Formula  Space group  System  Functional  Remark  Result
In2AsPSe6Te2  P1, No. 1  -  DFT (PBEsol)  -  directionally averaged hole effective mass (harmonic mean) 0.214 m₀; arithmetic mean of the Voigt and Reuss shear moduli 9.29 GPa; Hill Young's modulus EH 24.48 GPa; Voigt-Reuss-Hill Poisson ratio ν_VRH 0.317; polycrystalline longitudinal sound velocity 2.623 km s⁻¹
scandium indium aluminum nitride (ScIn2AlN4)  Cmmm, No. 65  -  hybrid DFT (HSE06)  -  maximum first-shell N–neighbour separation r_max 2.366 Å
ZnAl2GeN4  Pm, No. 6  -  DFT (PBEsol)  -  calculated minimum direct band gap 1.513 eV
Mo2GeSi3  Amm2  -  r2SCAN+SOC  -  enthalpy of formation -0.35 eV/atom
Bi2O2S  P-3m1  +2% biaxial strain in the (0001) plane  PET-OMat-S (machine-learned potential)  -  strain energy per atom 5.882 meV per atom; mean in-plane stress σ∥ (positive = tensile) 2.537 GPa
eta-Ti3N2  -  at a pressure of 15 GPa  GFN1-xTB (tight binding)  -  lowest zone-centre optic mode frequency (negative when imaginary) 160.9 cm⁻¹
copper aluminum diselenide (CuAlSe2)  Pm, No. 6  at a pressure of 0.5 GPa  DFT-LDA  without LO-TO splitting  maximum zone-center phonon frequency (no LO-TO splitting) 382 cm⁻¹
Ge2In2S5  P-3m1, No. 164  -  r2SCAN+rVV10  -  lowest zone-centre optic mode frequency (negative when imaginary) 34.34 cm⁻¹
Ruddlesden-Popper K3Zn2F7  -  biaxially strained by +1.6% in the (100) plane  DFT (r2SCAN)  -  lowest zone-centre optic mode frequency (negative when imaginary) 65.03 cm⁻¹; average electronic part of the relative permittivity 2.151; n∞ (orientational average) 1.467
CaTaIr  P4/nmm  on the lattice of CaHfIr  hybrid DFT (HSE06)  -  near-Fermi-level density of states (DOS, window half-width ≈ 0.2 eV) 0.558 states/eV per atom
Tl4O4ClFI2  Fmm2, No. 42  -  HSE06+D3(BJ)  -  volume per atom 21.7 Å^3/atom
SrCaMgP2  Cmc21  -  DFT (PBEsol)  -  calculated minimum direct band gap 1.269 eV
La2AgAl7  P4mm  -  r2SCAN+rVV10  doubtful: the average over energy may be far from the value at the Fermi level itself, and can even change the other way  near-Fermi-level density of states (DOS, window half-width ≈ 0.2 eV) 0.340 states/eV per atom
Zn4CdS3Se2  I4mm, No. 107  -  DFT (r2SCAN)  -  volume per atom 19.4 Å^3/atom
BaCaF2  R-3m  -  SevenNet-l3i5+D3(BJ) (machine-learned potential)  -  lowest zone-centre optic mode frequency (negative when imaginary) 89.35 cm⁻¹
hafnium iridium boride (HfIr2B2)  I4/mmm, No. 139  -  DFT (r2SCAN)  -  lowest zone-centre optic mode frequency (negative when imaginary) 104.4 cm⁻¹
Ge4SSe2Te  Cmmm  -  PET-OMat-S (machine-learned potential)  -  volume per atom 23.1 Å^3/atom
Ti2GeAsTe2  P-4m2, No. 115  -  HSE06+D3(BJ)  -  volume per atom 19.1 Å^3/atom
magnesium molybdenum chloride (MgMoCl6)  R-3, No. 148  -  DFT (PBEsol)  -  calculated bandgap energy 0.00 eV
Mn-Al-In compound Mn2Al3In  Fmmm, No. 69  -  PET-OMat-S (machine-learned potential)  -  arithmetic mean of the Voigt and Reuss shear moduli 63.62 GPa; Hill Young's modulus EH 160.2 GPa; highest zone-center phonon frequency of the computed cell 371.2 cm⁻¹; energy relative to the composition-weighted average of MnAl2 and MnIn2 in their P4/mmm forms 47.73 meV per atom; Voigt-Reuss-Hill Poisson ratio ν_VRH 0.259; polycrystalline longitudinal sound velocity 6.318 km s⁻¹
Hg2Zn3STe4  R3m, No. 160  -  PET-MAD-S 1.6 (machine-learned potential)  -  lowest zone-centre optic mode frequency (negative when imaginary) 18.91 cm⁻¹
Ir-Rh-Pt compound IrRhPt10  C2/m, No. 12  -  optB86b-vdW  -  near-Fermi-level density of states (DOS, window half-width ≈ 0.4 eV) 1.522 states/eV per atom
strontium calcium arsenide (Sr7CaAs4)  R3m, No. 160  -  DFT (r2SCAN)  -  near-Fermi-level density of states (DOS, window half-width ≈ 0.4 eV) 0.482 states/eV per atom
indium aluminum phosphide (In3AlP4)  R3m, No. 160  -  DFT (r2SCAN)  -  lowest zone-centre optic mode frequency (negative when imaginary) 47.30 cm⁻¹; Tr(κL)/3 at room temperature 31.26 W/m-K; phonon thermal conductivity perpendicular to the c-axis at room temperature 35.41 W/m-K; isotropic average of the lattice thermal conductivity tensor at room temperature in the absence of isotopic disorder 31.41 W/m-K
gold aluminum sulfide (AuAlS2)  P2/c, No. 13  +0.75% axial strain in the [001] direction  N12  -  volume per atom 18.2 Å^3/atom
In3B3As4Sb2  P3m1, No. 156  -  DFT-LDA  doubtful: it includes the strain energy of another functional's geometry  enthalpy of formation 0.35 eV/atom
Ga4Sb3P  P-43m, No. 215  -4.5% axial strain in the [111] direction  LAK  -  near-Fermi-level density of states (DOS, window half-width ≈ 0.2 eV) 0.013 states/eV per atom; strain energy per atom 19.81 meV per atom; applied uniaxial stress (σ > 0 for tension) -4.979 GPa
B2CSe  I-42d  at 5 GPa  hybrid DFT (HSE06)  -  calculated minimum direct band gap 1.561 eV
Ag2MgGeSe2Te2  C2, No. 5  -  hybrid DFT (HSE06)  -  volume per atom 29.0 Å^3/atom
calcium phosphide (Ca2P)  Pnnm, No. 58  -  DFT (PBEsol)  -  near-Fermi-level density of states (DOS, window half-width ≈ 0.2 eV) 0.916 states/eV per atom; ħω_p (directional average) 2.421 eV; orientationally averaged ρλ figure of merit 22.93 10⁻¹⁶ Ω m²
barium strontium oxide (BaSr2O3)  Cmcm, No. 63  -  MACE-MPA-0 (machine-learned potential)  -  transverse wave speed cT in a polycrystalline solid 2.613 km s⁻¹; Debye characteristic temperature from elastic data 325.1 K
Mg-Ti-Ta compound MgTi2Ta  Cmmm, No. 65  in the MgSc2Ta lattice  hybrid DFT (HSE06)  -  calculated bandgap energy 0.00 eV